{"compound": "VCr", "space_group": "Pm-3m", "method": "HSE06 hybrid DFT", "remark": "doubtful: it includes the strain energy of another functional's geometry", "mixing energy relative to V and Cr in the Im-3m structure [meV per atom]": -99.19}